DFT results

When trigonal ordered Mg0.25Zn0.75S0.25Se0.75 (11-20) (No. 156) (4.0 Å slab) is calculated with DFT-PBEsol, the ionization energy is 6.22 eV.
When Sr substituting for K in KGeTe3 (P-1) (1 in 6) is calculated with PET-MAD-S 1.6 (machine-learned potential), the substitution energy is -1.29 eV.
When tetragonal MnAgAl2 (110) (No. 123) (5.9 Å slab) is calculated with DFT (r2SCAN), the magnetic moment per atom is 0.82 μ_B/atom.
We ran MACE-MPA-0 (machine-learned potential) on orthorhombic Pb4CdTeS4 (No. 71) and found that its formation energy is -0.47 eV/atom.
We ran optB86b-vdW on orthorhombic HfRhAs (001) (No. 62) (11.3 Å slab) and found that its work function φ is 4.20 eV.
We ran DFT (r2SCAN) on trigonal CaMgS2O8 (No. 164) and found that its electron band mass is 0.71 m_e.
We ran mBEEF on tetragonal Ta4Ru (100) (No. 87) (3.6 Å slab) (remark: doubtful: it includes the strain energy of another functional's geometry) and found that its surface energy σ is 2.87 J/m^2.
We ran DFT (r2SCAN) on monoclinic ordered CdS0.2Te0.6Se0.2 (No. 6) and found that its formation energy is -0.61 eV/atom.
We ran DFT-PBEsol on cubic MnCoPtAl (No. 216) and found that its elastic-constant Debye temperature TD is 396.5 K.
When a neutral Mg-site vacancy in monoclinic KMgAuSe2 (No. 13) (30-atom cell, chemical potentials of the pure elements) is calculated with r2SCAN+D3(BJ), the defect formation enthalpy ΔHf is 4.14 eV.
We ran DFT (r2SCAN) on PtNi2CuAl4 (P4mm) and found that its formation energy is -0.65 eV/atom.
We ran DFT (LDA) on a neutral Ca-site vacancy in rhombohedral Rb4CaBr6 (No. 167) (44-atom supercell) and found that its net spin magnetic moment per cell is 2 μ_B and its maximum local spin moment is 0.234 μ_B.